Computed values

Calculations on polar orthorhombic (Pca21) ZrO2 with N on 1.56% of the anion sites and H on 1.56% of the anion sites (stress-free, Zr32O62NH cell, uniform polarization reversal with the polar and spacer layers swapping roles) with HSE06 on r²SCAN+rVV10 geometries yield a theoretical band gap (at the transition state) of 4.90 eV.
Calculations on the reaction O-H* + InCl3 → O-InCl2* + HCl (first ligand exchange) on hydroxylated bixbyite In2O3(111) surface with a bridging OH density of 3.4 nm⁻² (1.78 nm² supercell) with transition-state theory on r²SCAN+rVV10 (remark: this method missed its lab check on barriers; a barrierless path may exist; a higher saddle may lie on the way; the products lie above the transition state; the saddle may be that of another motion) yield a log10 of the rate constant of crossing the barrier in s⁻¹ (from the adsorbed state, 100 °C) of -9.2, a log10 of the rate constant of crossing the barrier in s⁻¹ (from the adsorbed state, 200 °C) of -4.4, a log10 of the rate constant of crossing the barrier in s⁻¹ (from the adsorbed state, 300 °C) of -1.3 and a log10 of the rate constant of crossing the barrier in s⁻¹ (from the adsorbed state, 400 °C) of 0.9.
With r²SCAN + T-matrix and Boltzmann transport, we obtain for C_In in InN (indium mononitride) (q = +1, C relaxed off-site, no electron–phonon scattering, defect density 1e20 cm⁻³, isotropic average) (remark: this method missed its lab check on dopants that give free carriers; the defect's scattering is probably a little low) a lattice thermal conductivity at 300 K (with only the defect's force-constant change) of 25.3 W/(m K).
With r²SCAN+rVV10, we obtain for Cr_i in monoclinic diarsenic triselenide in P2_1/c, No. 14 (remark: this charge state isn't settled) a distance from the Cr atom to its nearest neighbour, Se (charge +1) of 2.62 Å.
With PBEsol ΔSCF on r²SCAN+rVV10 geometries, we obtain for a surface Ti atom (bonded to 9 Ti, and to Cl and W of the adsorbate; 0.1 Å above the adsorbate-free surface's top heavy atom; one of 2 alike) beside the adsorbed product of the step WCl5 → WCl4* + Cl* on clean Ti(0001) (coverage 0.84 × 10¹⁴ cm⁻²) (remark: its lab check passed, but had no case like this; the product may have lower forms) a core-level Ti 2p3/2 binding energy (from the Fermi level, calibrated to one measured line) of 453.71 eV and a core-level Ti 2p3/2 binding-energy shift (relative to the substrate's own line) of -0.03 eV.
With r²SCAN, we obtain for Re_Ti in RuTi in Pm-3m, No. 221 a Bader charge of Re of -0.14 e, a magnetic moment of Re of 0 μB, a relaxation volume of -0.9 Å³, a shortest Re-Ru distance of 2.67 Å and a shortest Re-Ti distance of 3.03 Å.
With r²SCAN+rVV10, we obtain for the etch step *In + *PH2 + HF(g) → *In-F + PH3(g) (HF turning PH2 into PH3; once the site has reacted with 2 HF) on clean InP(110) surface (cell area 1.47 nm²) (remark: not checked against measurements) an adsorption energy before reaction (negative if bound) of -0.67 eV, a reaction energy (from the separated reactants to the separated products) of 0.42 eV and a reaction energy (from the separated reactants to the adsorbed products, before desorption) of -0.81 eV.
With r²SCAN+rVV10, we obtain for the AbC BcA stacking configuration of parallel bilayer GeI2 (bottom-up stacking notation, uppercase anions) (remark: not checked against measurements) an energy relative to AbC AbC stacking of 3.75 meV per unit cell.
With TASK, we obtain for H_i in the interfacial region of Al2O3 on Ge(001) (2.2 Å into the Ge from interface 2, the lower (001) face of Ge against Al2O3, bonded to 1 O at charge +1, bonded to 1 Ge at charge -1) (remark: one site in one model; a metastable level in HSE06; the same calculation in HSE06 missed its lab check) a transition level above valence band of Ge (0/-1) of 0.34 eV.
Calculations on hydrolytic cleavage of the Si-C linkage of Si(OH)3-CH2F by H3O⁺(aq) (cluster model, low-k film as deposited or plasma-treated) (3 additional explicit water molecules, 1 M etchant, associative pathway, not the lowest path found) with ωB97M-V/SMD//B3LYP-D4 (remark: this method missed its lab check; probably too high, as the hydronium must stay beside the bond) yield a Gibbs energy barrier at 25 °C (largest rise from the reactants or any minimum reached first) of 193.2 kJ/mol.
Calculations on a hydroxyl's H at interstitial H (charge -1; with two electrons trapped on metals) in amorphous Ga-Zn oxide (Ga:Zn = 1:5) with HSE06 on r²SCAN geometries (remark: such values missed their lab check, which had only other elements; a learned potential made the glass; some sites may ionize in a larger cell; most sites include a lasting rearrangement of the glass; most sites are probably less stable than at charge +1) yield a size of the quadrupole coupling C_Q of ²H (mean over 30 sites) of 0.244 MHz, a size of the quadrupole coupling C_Q of ²H (lowest of 30 sites) of 0.155 MHz, a size of the quadrupole coupling C_Q of ²H (highest of 30 sites) of 0.310 MHz, a scatter (1σ) of the size of the quadrupole coupling C_Q of ²H (over 30 sites) of 0.043 MHz, a size of the quadrupole coupling C_Q of ²H (mean over the 5 sites where its O is bonded to 1 Ga and 1 Zn) of 0.242 MHz and a size of the quadrupole coupling C_Q of ²H (mean over the 3 sites where its O is bonded to 1 Ga and 2 Zn) of 0.231 MHz.
With r²SCAN, we obtain for CaAu2 in Imma, No. 74 (remark: not checked against measurements) a ballistic conductance per area (across the (001) plane) of 0.484 ×10¹⁵ S/m², a ballistic conductance per area (across the (100) plane) of 0.522 ×10¹⁵ S/m², a ballistic conductance per area (across the (010) plane) of 0.371 ×10¹⁵ S/m², a ballistic conductance per area (across the (110) plane) of 0.514 ×10¹⁵ S/m², a ballistic conductance per area (across the (101) plane) of 0.518 ×10¹⁵ S/m² and a ballistic conductance per area (across the (011) plane) of 0.432 ×10¹⁵ S/m².
With r²SCAN on r²SCAN+rVV10 geometries, we obtain for a surface N atom (bonded to 3 Ti, and to Al of the adsorbate; level with the adsorbate-free surface's top heavy atom) beside intact adsorbed AlMe2Cl on TiN(111) with a complete NH monolayer at the would-be N positions (coverage 1.08 × 10¹⁴ cm⁻²) (remark: an idealized termination; a bond of the surface opens) a Bader charge of N (ground state) of -1.72 e and a Bader charge of N (with the core hole, counting its charge) of -1.46 e.
With transition-state theory with Eckart tunneling on ωB97M-V//ωB97X-D3(BJ), we obtain for the gas-phase oxidative addition Ir(Me-amd)(CO) + H2 → IrH2(Me-amd)(CO) (Me-amd: N,N'-dimethylacetamidinate) (remark: this method missed its lab check on rates; in ωB97M-V at 300 °C it's limited by collisions, so only an upper bound; a lower saddle may exist; overstated, as the saddle lies below the reactants; may be far slower at low pressure) a log10 of the rate constant in cm³ molecule⁻¹ s⁻¹ (100 °C, high-pressure limit) of -8.8, a log10 of the rate constant in cm³ molecule⁻¹ s⁻¹ (200 °C, high-pressure limit) of -8.8, a log10 of the rate constant in cm³ molecule⁻¹ s⁻¹ (300 °C, high-pressure limit) of -8.7 and a log10 of the rate constant in cm³ molecule⁻¹ s⁻¹ (400 °C, high-pressure limit) of -8.7.
Calculations on interstitial Pd in α-quartz GeO2 in P3121 with DD-RSH-CAM yield a distance from the Pd atom to its nearest neighbour, O (charge -2) of 2.21 Å.
With r²SCAN, we obtain for an O vacancy with 2 N in place of 2 O beside it near the interface of amorphous Al2O3 on β-Ga2O3(-201) (1.1 Å into the β-Ga2O3 from interface 1) (remark: one site in one model; the defect moves or rebonds away from this site; includes a wider rearrangement of the stack; not checked against measurements) a passivation reaction energy (negative if exothermic) exchanging atoms with N2 molecules and O2 molecules (Fermi level at mid-gap of β-Ga2O3) of 8.87 eV.
With r²SCAN+rVV10, we obtain for a neutral Sn atom on Si's site in otherwise bare Si(001)-2×1 surface with a full top layer of As atoms (2.36 nm² supercell) (remark: this method missed its lab check; includes a rearrangement of the surface) a segregation energy from the ninth atomic layer to the third atomic layer (under a dimer row) (negative if favourable) of 0.30 eV.
With a mean-field microkinetic model on RPBE//rev-vdW-DF2 (worse than guessing on published processes), we obtain for thermal ALD of Ir on Ir(100) using Ir(CH2CHCH2)(CO)3 and H2 (doses: 10 Pa for 2 s then 100 Pa for 10 s, with 5 s purges) (remark: this model missed its lab check; the precursor already loosens a ligand as it lands; the model has no sink for the precursor's carbon, so any that stays limits growth; no growth of Ir; that may be false, as this functional puts deposition too far uphill) a net Ir growth per cycle (200 °C) of 0.12 atoms/nm².
Calculations on Cd_i migration in Ti3SiC2 (titanium carbosilicide) in P6_3/mmc, No. 194 with r²SCAN (remark: not checked against measurements) yield a migration barrier (within the (001) plane) of 0.59 eV and a solution energy at the highest saddle (against bulk Cd) of 2.92 eV.
Calculations on a vacancy of N in h-BN in P63/mmc (net spin 1 μB at charge 0 and 0 μB at charge -1) with HSE (remark: such values missed their lab check) yield an emission width at 0 K (electron capture at charge 0) of 0.44 eV and an emission width at 0 K (hole capture at charge -1) of 0.54 eV.
With ωB97M-V/C-PCM//B3LYP-D4, we obtain for the aqueous oxidation of the Si-Si bond of SiH(OSiH3)2-SiH3 (a cluster model of silicon's native oxide) by H2O2 with HF (3 further explicit waters, etchant at 1 mol/L, its parts already together, one-step oxidation) (remark: this method missed its lab check; the change with temperature is unreliable) a log10 of the Eyring rate per bond in s⁻¹ (80 °C, 1 mol/L of preassociated etchant) of -7.0.
Calculations on an O atom (bonded to 3 In and 1 Ga; to 2 In and 1 Ga without the defect; 1.89 Å from the defect) at an O vacancy holding one H (charge -1; as H on metal; the missing O was bonded to 2 In and 1 Ga; nearest metals In at 2.0 Å, Ga at 2.2 Å, In at 2.3 Å, In at 3.4 Å and Ga at 3.6 Å) in amorphous In-Ga-Zn oxide (In:Ga:Zn = 3:1:1) with HSE06 on r²SCAN geometries (remark: such values missed their lab check; a learned potential made the glass; metals trap two of the electrons, and in HSE06 such forms are almost never as stable as charge +1) yield a quadrupole coupling C_Q of ¹⁷O of -3.29 MHz.
With r²SCAN ΔSCF on HSE06 geometries, we obtain for an added Cl atom (bonded to 1 Ga at 2.22 Å; 0.5 Å into the amorphous Al2O3 from the interface) at a Ga dangling bond (backed by two As and one O) with added Cl (charge 0; 0.2 Å into the GaAs from the interface) in a stack of Ga-terminated GaAs(001) capped with Al2O3 (remark: atoms' shifts narrowly missed their lab check; one small model of the interface) a core-level Cl 2p3/2 binding energy (from the valence band maximum of GaAs, calibrated to one measured line) of 198.32 eV.
With r²SCAN+rVV10, we obtain for a shorted capacitor of polar (Pca21) HfO2 (001) between Ti-ended TiN(111) electrodes (8 cation planes thick, rock-salt TiN strained to fit the film, abrupt single-domain model, polarization counted from cubic fluorite, with 1 O added for each outermost cation at its top interface, polarized toward the top interface, planes counted from the interface that the polarization points away from) (remark: not checked against measurements) a mean cation Bader charge in cation plane 1 of 2.16 e, a mean cation Bader charge in cation plane 2 of 2.65 e, a mean cation Bader charge in cation plane 3 of 2.65 e, a mean cation Bader charge in cation plane 4 of 2.66 e, a mean cation Bader charge in cation plane 5 of 2.66 e and a mean cation Bader charge in cation plane 6 of 2.65 e.
With PBEsol ΔSCF on r²SCAN+rVV10 geometries, we obtain for a C atom (bonded to O and 2 C; one of 2 alike) of intact adsorbed acetylacetone (enol) on clean In0.5Ga0.5As(110) (coverage 0.69 × 10¹⁴ cm⁻²) (remark: not checked against measurements; the alloy is an ordered stand-in; less sure, as electrons probably drifted into a level that the hole pulls down) a core-level C 1s binding-energy shift (relative to C bonded to O and 2 C in gaseous Hacac, C-O 1.25 Å, C-C 1.43 to 1.50 Å) of -1.24 eV.
With LAK with a full core hole on r²SCAN geometries, we obtain for an O atom (neighbours Ga at 2.02 Å (which has 5 O), Ga at 2.02 Å (5 O), In at 2.11 Å (5 O), In at 2.36 Å (6 O); 3.03 Å from the defect) at an O vacancy (charge 0; the missing O was bonded to 2 In and 2 Ga; nearest metals In at 1.8 Å, Ga at 1.8 Å, In at 2.1 Å, Ga at 2.3 Å and Ga at 3.7 Å) in amorphous In-Ga oxide (In:Ga = 2:1) (1 eV broadening, energy scale calibrated to ZnO's measured peak) (remark: such values missed their lab check; a learned potential made the glass) an onset of the O K-edge absorption (where the cross-section reaches 0.25 Mb) of 531.67 eV, a centroid of the O K-edge absorption (over 528 to 548 eV) of 538.59 eV, a peak energy of the O K-edge absorption (1st of 3 peaks) of 533.4 eV, a peak energy of the O K-edge absorption (2nd of 3 peaks) of 537.8 eV and a peak energy of the O K-edge absorption (3rd of 3 peaks) of 540.2 eV.
With HISS, we obtain for a near-interface Si dangling-bond defect backed by one Si and two O in SiO2 on Si(110) (1.4 Å into the amorphous SiO2 from interface 1, total charge 0, reaction: Si-F + H2O → Si-OH + HF) (remark: one path at one site in one model; not checked against measurements) an energy of the initial state relative to the neutral passivated site alone and H2O in the gas of -0.29 eV.
Calculations on As_Te in Mg3CdTe4 in P-43m, No. 215 (chemically ordered alloy) with DD-RSH-CAM (remark: a charge may not be stable; a further charge may be stable; this method missed its lab check) yield a highest stable charge of 3 e.
Calculations on RhCl adsorbed on (110)-oriented, Al/Rh-terminated RhAl after prior adsorption of 6.9 Al(CH3) per nm² (supercell area of 1.01 nm²) with optB88-vdW//rev-vdW-DF2 (remark: the same calculation in rev-vdW-DF2 missed its lab check on clean surfaces; an adsorbed state may be short-lived) yield a formation energy (against Rh(s), HCl(g) and H2(g)) of -2.22 eV and a change in adsorption energy from the clean surface (positive if weaker) of -1.93 eV.
Calculations on a Zn atom (bonded to 4 O; 3.85 Å from the defect) at interstitial H (charge -1; as H on metal; nearest metals In at 1.8 Å, In at 2.2 Å, Zn at 2.4 Å, Ga at 3.1 Å and Ga at 3.3 Å) in amorphous InGaZnO4 with HSE06 on r²SCAN geometries (remark: such values missed their lab check; a learned potential made the glass; usually not the lowest form at this charge; includes a lasting rearrangement of the glass; the sign means little, as η is near 1) yield a quadrupole coupling C_Q of ⁶⁷Zn of -17.2 MHz.
Calculations on a surface O atom (bonded to Zn, and to Ga of the adsorbate; accepting an H bond from O; 0.6 Å above the adsorbate-free surface's top heavy atom) beside the adsorbed product of the step O-H* + Ga(NMe2)3 → O-Ga(NMe2)2* + HNMe2 on hydroxylated w-ZnO(0001) with a bridging OH coverage of 5.6 nm⁻² (coverage 0.92 × 10¹⁴ cm⁻²) with HSE06 ΔSCF on r²SCAN+rVV10 geometries (remark: its lab check passed, but had no case like this; the slab has an unscreened polarization field; the slab's own field lowers the top's lines by roughly 0.2 eV against the substrate's; the product may have lower forms) yield a core-level O 1s binding energy (from the vacuum level of the adsorbate-free surface, calibrated to one measured line) of 531.84 eV and a core-level O 1s binding-energy shift (relative to the substrate's own line) of -1.28 eV.
Calculations on Zr_Al–Si_Al in sapphire (aluminum(III) oxide) (charge +1, spin 1/2, about C1 symmetry, nucleus: O with 4 Al at 1.89 to 1.99 Å, 3.05 Å from the atom with the most spin) with r²SCAN on HSE06 geometries (remark: this charge is never the stable one; in a test radical the isotropic part was over 25% off the all-electron value) yield an isotropic ¹⁷O hyperfine coupling a of -11.8 MHz and an axial ¹⁷O hyperfine coupling b (A∥ = a + 2b) of -1.33 MHz.